Relaxed structures from a DFT study of Ir on Si's site at the perfect 60° dislocation in Si (Fd-3m)

They can include metastable forms and reference structures, such as a clean host or a free molecule. Learned potentials proposed many of the starting structures, and made any amorphous part.

The defect in the dipole's cell (IrSi575, charge +1, net moment 0.1 μB), relaxed in r2SCAN:
576
Lattice="18.2425 -18.9558 -1.0481 21.6862 18.9558 0.6063 0 0 15.3992" pbc="T T T"
Si 17.632 -2.753 -0.06
Si 23.831 -0.392 -0.15
Si 25.968 0.46 -0.138
Si 19.806 -16.201 0.002
Si 15.47 -15.434 0.043
Si 22.094 -15.403 0.016
Si 20.049 -6.718 0.048
Si 15.48 -3.589 0.002
Si 22.11 -3.553 -0.027
Si 24.321 -2.731 -0.001
Si 15.628 -13.082 0.118
Si 22.266 -13.033 0.065
Si 17.835 -12.251 0.076
Si 24.542 -12.27 0.109
Si 17.887 -9.889 0.097
Si 24.591 -9.874 0.108
Si 20.099 -9.083 0.076
Si 13.503 -6.825 0.134
Si 26.843 -6.647 0.128
Si 15.644 -5.942 0.078
Si 22.262 -5.92 0.051
Si 11.301 -3.168 0.136
Si 13.541 -9.142 0.159
Si 26.848 -9.075 0.17
Si 29.097 -5.76 0.193
Si 29.099 -3.307 0.152
Si 11.344 -9.872 0.324
Si 31.537 -2.64 0.347
Si 10.894 -0.921 0.327
Si 9.13 -6.133 0.468
Si 38.788 -0.425 0.51
Si 32.213 -0.33 0.451
Si 34.489 0.394 0.512
Si 6.914 -6.772 0.59
Si 9.148 -3.85 0.583
Si 4.993 -2.744 0.75
Si 34.939 2.729 0.697
Si 30.794 3.841 0.812
Si 33.027 6.779 0.85
Si 5.432 -0.408 0.963
Si 7.707 0.313 1.033
Si 1.137 0.409 0.969
Si 30.821 6.131 0.981
Si 8.395 2.623 1.129
Si 28.595 9.882 1.115
Si 29.021 1.023 1.22
Si 10.842 3.292 1.342
Si 10.841 5.744 1.298
Si 26.461 6.813 1.344
Si 13.088 9.059 1.32
Si 26.407 9.13 1.309
Si 24.306 13.062 1.345
Si 17.684 5.913 1.442
Si 24.318 5.936 1.405
Si 13.096 6.633 1.365
Si 19.897 6.707 1.443
Si 19.841 9.071 1.406
Si 15.345 9.858 1.378
Si 22.053 9.874 1.38
Si 22.099 12.235 1.394
Si 15.391 12.252 1.374
Si 17.665 13.018 1.413
Si 24.462 15.416 1.416
Si 15.632 2.731 1.504
Si 28.632 3.307 1.469
Si 17.844 3.548 1.532
Si 17.83 15.387 1.461
Si 20.116 16.186 1.471
Si 22.382 2.765 1.591
Si 24.554 3.593 1.574
Si 13.98 -0.448 1.675
Si 20.556 -0.401 1.746
Si 16.12 0.394 1.671
Si 27.206 -0.27 1.802
Si 22.738 0.417 1.77
Si 18.734 -15.401 1.938
Si 18.761 -3.56 1.881
Si 14.381 -2.796 1.92
Si 20.949 -2.751 1.876
Si 16.491 -16.236 1.961
Si 18.919 -13.04 1.993
Si 14.569 -12.258 2.049
Si 21.16 -12.237 1.991
Si 21.216 -9.867 2.002
Si 16.793 -9.094 2.026
Si 23.456 -9.077 2.022
Si 16.739 -6.739 2.005
Si 23.423 -6.694 1.988
Si 18.925 -5.922 1.964
Si 25.659 -5.875 2.029
Si 12.369 -3.895 2.041
Si 25.554 -3.485 1.954
Si 27.798 -2.592 2.011
Si 14.609 -9.921 2.082
Si 27.973 -9.922 2.114
Si 30.228 -6.623 2.142
Si 12.441 -6.175 2.11
Si 32.518 -5.884 2.246
Si 10.241 -9.142 2.281
Si 32.636 -3.498 2.281
Si 34.982 -2.762 2.344
Si 31.153 0.714 2.262
Si 10.238 -6.846 2.354
Si 35.483 -0.428 2.437
Si 5.866 -5.961 2.541
Si 8.129 -2.945 2.541
Si 37.754 0.38 2.45
Si 5.944 -3.635 2.646
Si 33.955 3.625 2.632
Si 31.767 2.933 2.67
Si 34.05 5.952 2.75
Si 10.847 -0.89 2.772
Si 2.186 -0.399 2.893
Si 4.473 0.406 2.93
Si 29.704 6.874 2.925
Si 8.569 -0.663 2.954
Si 4.945 2.744 2.989
Si 29.706 9.167 3.008
Si 7.294 3.467 3.057
Si 7.416 5.858 3.091
Si 27.623 5.878 3.158
Si 9.707 6.599 3.199
Si 11.963 9.9 3.226
Si 25.318 9.924 3.224
Si 12.152 2.628 3.324
Si 14.289 5.878 3.312
Si 23.205 6.72 3.326
Si 16.484 9.07 3.314
Si 23.144 9.076 3.298
Si 18.724 9.857 3.329
Si 18.775 12.226 3.336
Si 25.35 12.253 3.259
Si 21.016 13.026 3.329
Si 14.402 3.496 3.391
Si 21.019 5.914 3.374
Si 16.525 6.69 3.353
Si 21.191 15.388 3.386
Si 23.435 16.218 3.367
Si 12.693 0.31 3.502
Si 19.011 2.75 3.477
Si 25.848 2.918 3.481
Si 21.199 3.556 3.47
Si 17.227 -0.42 3.637
Si 19.394 0.402 3.639
Si 23.965 -0.358 3.712
Si 26.14 0.547 3.73
Ir 28.033 3.668 3.656
Si 15.487 -3.6 3.846
Si 22.122 -3.539 3.82
Si 11.221 -2.991 3.849
Si 17.636 -2.764 3.795
Si 24.344 -2.719 3.85
Si 19.806 -16.198 3.852
Si 15.424 -15.433 3.893
Si 22.091 -15.396 3.864
Si 22.265 -13.029 3.914
Si 17.828 -12.253 3.925
Si 17.884 -9.89 3.946
Si 20.098 -9.082 3.924
Si 20.053 -6.713 3.894
Si 15.637 -5.957 3.933
Si 22.269 -5.912 3.898
Si 15.615 -13.079 3.958
Si 24.54 -12.267 3.956
Si 24.59 -9.875 3.955
Si 13.529 -9.188 4.036
Si 26.847 -9.077 4.018
Si 13.507 -6.875 4.038
Si 26.838 -6.653 3.975
Si 29.088 -5.765 4.038
Si 29.078 -3.316 3.991
Si 11.32 -9.913 4.174
Si 31.499 -2.645 4.187
Si 32.033 -0.306 4.203
Si 9.136 -6.093 4.305
Si 34.377 0.412 4.323
Si 6.923 -6.759 4.436
Si 9.138 -3.795 4.408
Si 38.798 -0.431 4.36
Si 30.484 3.8 4.447
Si 34.87 2.743 4.546
Si 5.018 -2.745 4.616
Si 32.984 6.732 4.704
Si 1.125 0.415 4.81
Si 30.768 6.072 4.808
Si 5.533 -0.42 4.853
Si 7.877 0.293 4.971
Si 8.43 2.629 4.991
Si 28.601 9.889 4.96
Si 26.468 6.77 5.052
Si 26.418 9.102 5.1
Si 10.858 3.3 5.201
Si 10.847 5.749 5.152
Si 24.318 5.926 5.245
Si 13.099 6.636 5.216
Si 13.089 9.061 5.171
Si 15.346 9.859 5.229
Si 22.054 9.874 5.227
Si 22.101 12.236 5.246
Si 15.392 12.251 5.226
Si 24.312 13.061 5.204
Si 24.506 3.575 5.323
Si 17.68 5.908 5.292
Si 19.894 6.704 5.292
Si 19.841 9.07 5.256
Si 17.666 13.014 5.262
Si 17.833 15.381 5.309
Si 24.477 15.416 5.279
Si 20.116 16.183 5.319
Si 15.62 2.727 5.35
Si 22.347 2.753 5.398
Si 17.839 3.54 5.377
Si 13.846 -0.499 5.496
Si 16.015 0.379 5.503
Si 20.561 -0.411 5.572
Si 22.728 0.409 5.573
Si 28.672 2.702 5.648
Si 18.762 -3.57 5.732
Si 20.947 -2.76 5.724
Si 27.232 -0.345 5.728
Si 16.479 -16.233 5.796
Si 18.727 -15.406 5.784
Si 18.914 -13.045 5.842
Si 21.155 -12.244 5.841
Si 23.412 -6.709 5.837
Si 18.927 -5.93 5.814
Si 12.289 -3.737 5.803
Si 25.535 -3.52 5.807
Si 14.378 -2.808 5.757
Si 14.567 -12.282 5.902
Si 14.613 -9.955 5.94
Si 21.211 -9.875 5.851
Si 16.789 -9.1 5.876
Si 23.45 -9.089 5.872
Si 16.742 -6.743 5.854
Si 12.383 -6.063 5.926
Si 25.647 -5.9 5.881
Si 27.78 -2.66 5.875
Si 27.974 -9.917 5.963
Si 30.227 -6.614 5.991
Si 10.232 -9.149 6.125
Si 32.517 -5.871 6.091
Si 32.636 -3.479 6.121
Si 10.217 -6.846 6.193
Si 34.983 -2.756 6.184
Si 35.449 -0.417 6.24
Si 31.374 0.639 6.23
Si 37.737 0.382 6.277
Si 5.885 -5.958 6.395
Si 8.19 -2.946 6.415
Si 31.536 2.978 6.449
Si 33.803 3.639 6.447
Si 5.987 -3.628 6.508
Si 29.123 0.668 6.634
Si 34.038 5.949 6.601
Si 2.165 -0.394 6.723
Si 4.434 0.418 6.74
Si 4.944 2.75 6.83
Si 29.703 6.831 6.778
Si 8.77 -0.721 6.912
Si 7.294 3.482 6.897
Si 7.415 5.868 6.936
Si 29.696 9.133 6.853
Si 27.505 6.145 7.029
Si 9.707 6.606 7.047
Si 23.152 9.077 7.144
Si 11.963 9.906 7.075
Si 25.344 9.88 7.057
Si 25.372 12.225 7.099
Si 12.155 2.597 7.183
Si 14.399 3.485 7.244
Si 14.285 5.87 7.163
Si 21.027 5.912 7.219
Si 16.521 6.686 7.202
Si 23.214 6.724 7.167
Si 16.482 9.066 7.163
Si 18.721 9.855 7.178
Si 18.771 12.224 7.186
Si 21.011 13.024 7.177
Si 21.183 15.385 7.234
Si 23.42 16.222 7.208
Si 19.014 2.75 7.322
Si 25.534 2.765 7.295
Si 21.205 3.552 7.311
Si 27.543 3.871 7.271
Si 12.756 0.283 7.424
Si 17.225 -0.416 7.451
Si 23.818 -0.414 7.546
Si 19.404 0.4 7.465
Si 17.628 -2.76 7.637
Si 25.96 0.421 7.564
Si 19.807 -16.202 7.697
Si 15.395 -15.432 7.715
Si 22.095 -15.403 7.714
Si 20.043 -6.726 7.746
Si 22.256 -5.932 7.749
Si 15.475 -3.596 7.7
Si 22.101 -3.566 7.671
Si 24.311 -2.751 7.698
Si 15.612 -13.085 7.812
Si 22.267 -13.035 7.764
Si 17.824 -12.257 7.773
Si 24.542 -12.272 7.808
Si 17.879 -9.895 7.794
Si 24.59 -9.877 7.807
Si 20.092 -9.091 7.774
Si 13.494 -6.834 7.833
Si 26.84 -6.653 7.827
Si 15.638 -5.95 7.776
Si 11.298 -3.173 7.835
Si 13.529 -9.154 7.859
Si 26.848 -9.078 7.87
Si 29.094 -5.762 7.895
Si 29.09 -3.309 7.853
Si 11.328 -9.886 8.025
Si 31.535 -2.63 8.046
Si 10.893 -0.924 8.026
Si 9.127 -6.141 8.167
Si 38.785 -0.426 8.204
Si 32.243 -0.322 8.154
Si 34.499 0.4 8.213
Si 6.914 -6.789 8.291
Si 9.145 -3.856 8.283
Si 34.827 2.753 8.345
Si 4.994 -2.745 8.448
Si 30.744 3.825 8.548
Si 33.003 6.764 8.555
Si 5.433 -0.409 8.661
Si 7.708 0.314 8.733
Si 1.136 0.409 8.665
Si 30.789 6.111 8.677
Si 8.398 2.623 8.83
Si 28.597 9.86 8.818
Si 29.049 0.854 9.015
Si 10.844 3.292 9.043
Si 10.842 5.745 8.998
Si 26.444 6.804 9.012
Si 13.088 9.06 9.019
Si 26.4 9.124 8.994
Si 24.31 13.055 9.032
Si 28.636 3.115 9.145
Si 17.683 5.912 9.138
Si 24.299 5.928 9.1
Si 13.096 6.634 9.064
Si 19.897 6.706 9.135
Si 19.842 9.07 9.101
Si 15.345 9.86 9.077
Si 22.054 9.874 9.072
Si 22.1 12.234 9.091
Si 15.39 12.256 9.073
Si 17.665 13.019 9.111
Si 24.464 15.41 9.109
Si 15.631 2.728 9.202
Si 17.843 3.546 9.225
Si 24.459 3.574 9.214
Si 17.83 15.389 9.157
Si 20.116 16.185 9.169
Si 22.307 2.743 9.268
Si 13.979 -0.452 9.373
Si 20.537 -0.414 9.441
Si 16.119 0.391 9.368
Si 27.152 -0.322 9.533
Si 22.716 0.4 9.461
Si 16.466 -16.233 9.624
Si 18.718 -15.403 9.619
Si 18.753 -3.567 9.579
Si 14.377 -2.803 9.618
Si 20.941 -2.763 9.574
Si 18.915 -13.042 9.687
Si 14.563 -12.262 9.748
Si 21.156 -12.242 9.687
Si 21.212 -9.874 9.7
Si 16.789 -9.099 9.725
Si 23.451 -9.086 9.721
Si 16.734 -6.744 9.703
Si 23.414 -6.706 9.687
Si 18.92 -5.929 9.663
Si 25.649 -5.894 9.73
Si 12.363 -3.903 9.74
Si 25.536 -3.511 9.656
Si 27.777 -2.629 9.723
Si 14.604 -9.925 9.781
Si 27.973 -9.922 9.814
Si 30.228 -6.621 9.843
Si 12.434 -6.185 9.81
Si 32.518 -5.879 9.945
Si 10.233 -9.16 9.988
Si 32.637 -3.491 9.979
Si 34.985 -2.759 10.041
Si 31.202 0.689 10.004
Si 10.229 -6.861 10.055
Si 35.494 -0.426 10.136
Si 37.759 0.379 10.147
Si 5.867 -5.964 10.238
Si 8.128 -2.946 10.24
Si 5.943 -3.638 10.343
Si 33.934 3.617 10.341
Si 31.733 2.937 10.417
Si 10.848 -0.89 10.471
Si 34.041 5.945 10.453
Si 2.186 -0.402 10.59
Si 4.472 0.406 10.628
Si 8.569 -0.664 10.653
Si 4.945 2.744 10.687
Si 29.712 6.827 10.654
Si 29.695 9.129 10.719
Si 7.294 3.467 10.756
Si 7.416 5.858 10.79
Si 27.546 6.048 10.933
Si 9.707 6.599 10.899
Si 11.963 9.901 10.926
Si 25.311 9.931 10.913
Si 12.155 2.628 11.024
Si 14.29 5.878 11.011
Si 23.196 6.723 11.024
Si 16.486 9.07 11.011
Si 23.139 9.079 10.994
Si 18.726 9.856 11.027
Si 18.775 12.226 11.033
Si 25.348 12.257 10.95
Si 21.017 13.025 11.026
Si 14.406 3.496 11.092
Si 27.639 3.728 11.137
Si 21.01 5.915 11.072
Si 16.527 6.689 11.051
Si 21.192 15.387 11.084
Si 23.436 16.213 11.062
Si 12.694 0.31 11.202
Si 18.998 2.749 11.179
Si 25.554 2.791 11.165
Si 21.183 3.556 11.174
Si 17.224 -0.42 11.337
Si 19.39 0.401 11.338
Si 23.914 -0.393 11.416
Si 26.079 0.483 11.449
Si 19.796 -16.198 11.537
Si 15.486 -3.598 11.546
Si 22.107 -3.554 11.522
Si 11.222 -2.991 11.548
Si 17.636 -2.764 11.494
Si 15.453 -15.433 11.577
Si 22.085 -15.397 11.557
Si 22.262 -13.03 11.612
Si 17.832 -12.253 11.621
Si 17.884 -9.891 11.644
Si 20.097 -9.086 11.623
Si 20.048 -6.719 11.593
Si 15.64 -5.953 11.633
Si 22.262 -5.923 11.598
Si 24.324 -2.742 11.552
Si 15.622 -13.078 11.653
Si 24.538 -12.268 11.655
Si 24.588 -9.875 11.655
Si 13.541 -9.18 11.739
Si 26.846 -9.078 11.719
Si 13.51 -6.869 11.739
Si 26.837 -6.654 11.677
Si 29.089 -5.767 11.741
Si 29.079 -3.317 11.699
Si 11.334 -9.903 11.882
Si 31.505 -2.648 11.893
Si 32.068 -0.315 11.941
Si 9.138 -6.091 12.006
Si 34.404 0.404 12.033
Si 6.925 -6.755 12.135
Si 9.139 -3.793 12.108
Si 38.8 -0.43 12.059
Si 34.914 2.732 12.231
Si 5.017 -2.745 12.312
Si 30.792 3.786 12.427
Si 33.009 6.745 12.415
Si 1.126 0.412 12.508
Si 30.794 6.082 12.544
Si 5.532 -0.419 12.551
Si 7.876 0.294 12.67
Si 8.43 2.63 12.69
Si 28.601 9.893 12.667
Si 26.424 6.864 12.816
Si 26.395 9.172 12.82
Si 10.858 3.3 12.901
Si 10.848 5.749 12.852
Si 24.298 5.943 12.95
Si 13.101 6.636 12.915
Si 13.09 9.06 12.87
Si 15.347 9.858 12.927
Si 22.053 9.874 12.929
Si 22.1 12.236 12.945
Si 15.394 12.251 12.923
Si 24.311 13.059 12.902
Si 17.68 5.909 12.993
Si 19.894 6.703 12.995
Si 19.84 9.07 12.956
Si 17.668 13.015 12.96
Si 17.835 15.382 13.006
Si 24.477 15.416 12.977
Si 20.117 16.183 13.017
Si 15.624 2.73 13.055
Si 22.31 2.755 13.117
Si 28.723 3.011 13.085
Si 17.844 3.542 13.087
Si 24.46 3.589 13.076
Si 13.848 -0.495 13.197
Si 16.018 0.381 13.206
Si 20.551 -0.41 13.276
Si 22.716 0.411 13.284
Si 18.761 -3.566 13.434
Si 20.947 -2.758 13.426
Si 27.249 -0.307 13.437
Si 16.495 -16.235 13.491
Si 18.737 -15.405 13.479
Si 18.916 -13.043 13.54
Si 21.157 -12.242 13.54
Si 23.416 -6.702 13.538
Si 18.931 -5.926 13.514
Si 12.292 -3.731 13.504
Si 25.544 -3.503 13.509
Si 14.381 -2.803 13.458
Si 14.592 -12.271 13.602
Si 14.628 -9.945 13.642
Si 21.213 -9.871 13.551
Si 16.8 -9.092 13.576
Si 23.453 -9.084 13.572
Si 16.746 -6.737 13.555
Si 12.389 -6.055 13.627
Si 25.653 -5.888 13.582
Si 27.793 -2.63 13.579
Si 27.973 -9.918 13.664
Si 30.229 -6.618 13.691
Si 10.241 -9.137 13.828
Si 32.52 -5.877 13.791
Si 32.64 -3.488 13.823
Si 10.223 -6.836 13.894
Si 34.985 -2.76 13.885
Si 31.354 0.66 13.939
Si 35.461 -0.423 13.951
Si 37.745 0.381 13.981
Si 5.882 -5.95 14.092
Si 8.19 -2.943 14.114
Si 5.987 -3.622 14.206
Si 29.08 0.923 14.168
Si 34.003 3.629 14.199
Si 31.821 2.942 14.281
Si 34.073 5.954 14.308
Si 2.164 -0.394 14.424
Si 4.432 0.417 14.44
Si 4.937 2.75 14.527
Si 29.709 6.852 14.497
Si 8.771 -0.718 14.611
Si 7.29 3.481 14.595
Si 7.414 5.868 14.636
Si 29.704 9.151 14.56
Si 27.496 6.196 14.748
Si 9.706 6.605 14.747
Si 23.148 9.082 14.85
Si 11.964 9.904 14.775
Si 25.332 9.906 14.784
Si 25.367 12.245 14.811
Si 12.156 2.598 14.883
Si 14.399 3.487 14.946
Si 27.596 3.922 14.892
Si 14.287 5.871 14.864
Si 21.025 5.915 14.927
Si 16.522 6.686 14.903
Si 23.209 6.728 14.883
Si 16.483 9.066 14.863
Si 18.721 9.855 14.879
Si 18.771 12.224 14.885
Si 21.011 13.024 14.878
Si 21.183 15.386 14.934
Si 23.42 16.221 14.909
Si 19.024 2.754 15.038
Si 25.582 2.814 15.01
Si 21.219 3.557 15.045
Si 12.757 0.286 15.125
Si 17.228 -0.411 15.155
Si 19.408 0.405 15.174
